1. amorphous SiO₂ with surface trimethylsilyloxy (2.1 nm⁻²) and OH (2.1 nm⁻²) species, band of the Si-O stretch of OH bonded to Si (mixed with the bend of OH bonded to Si; motion of the slab's own bonds; one mode per cell), simulation cell of 1.5 nm²: r2SCAN+rVV10 (remark: not checked against measurements; one small patch, and a learned potential made the glass) infrared intensity (per cell, field normal to the surface) 2.2 km/mol
2. Si(001)-2x1 with a chemisorbed H layer, band of the twist of BH2 bonded to Ge and Si (mixed with the Ge-B stretch of BH2 bonded to Ge and Si; the higher in wavenumber of 2 such; one mode per cell) at the reacting site after the step BH3(g) + H* → BH2* + H2(g) (at a surface Ge atom next to Si), simulation cell of 2.4 nm²: r2SCAN+rVV10 (remark: not checked against measurements; this method's intensities are noisy on Si and Ge, and weak ones by twofold or more; the product may have lower forms) infrared intensity (per cell, field normal to the surface) 0.4 km/mol